Computed values

PET-OMAD-S+D3(BJ) (machine-learned potential) gives magnesium cadmium zinc sulfide (Mg2Cd2ZnS5) in P1, #1 (ordered P1 structure with 50% unlike-atom pairs) a formation enthalpy of -1.0 eV/atom.

optB88-vdW predicts that Hf3VSe7Te in P3m1, #156 has a N(E) within ~0.4 eV of E_F of 0.298 states/eV per atom, a spin polarization near the Fermi level of 56.24 % and a maximum site-projected spin moment of 1.478 Bohr magnetons.

PET-MAD-S 1.6 (machine-learned potential) predicts that Sn3As2Se6 in P-3, #147 has a formation enthalpy of -0.2 eV/atom.

PBEsol predicts that stannite-type Cu2CdSnTe4 (remark: doubtful: it relaxed to a cell whose proportions differ from the given one's by over 8%) has a cell volume per atom of 29 A^3/atom.